* trigonal Hf2TiC3(10-10) slab in P-3m1, trigonal, slab thickness = 5.5 Å: PBEsol density of states within about 0.2 eV of the Fermi level 0.533 states/eV per atom